Computed values

Q: What does LAK on r2SCAN geometries give for an O atom (bonded to 2 In and 1 Zn; 3.80 Å from the defect) at an O vacancy holding two H (charge +2; as one H on metal and a hydroxyl; the missing O was bonded to 2 In and 2 Zn; nearest metals In at 1.9 Å, In at 2.1 Å, Zn at 2.4 Å, Zn at 3.1 Å and Ga at 3.6 Å) in underdense amorphous InGaZnO4 of density 5.53 g/cm³ (remark: such values missed their lab check; a learned potential made the glass; the sign means little, as η is near 1)?
A: The oxygen-17 quadrupolar coupling C_Q is -3.22 MHz.